crystal	symmetry	case	method	result
Co₂NiAl	P4/mmm	pressurized to 3 GPa	r²SCAN+SOC	calculated energy gap 0.00 eV
MgPb₂SnTe₄	P2/m	-	PET-MAD-S 1.6 (machine-learned potential)	modulus of rigidity (Hill average) 22.06 GPa; isotropic Young's modulus in the Voigt–Reuss–Hill (VRH) scheme 56.13 GPa; isotropic Poisson ratio (VRH) 0.272; longitudinal wave velocity of the polycrystalline aggregate 3.203 km s⁻¹; vt (polycrystal) 1.792 km s⁻¹; Debye temperature (elastic) 186.6 K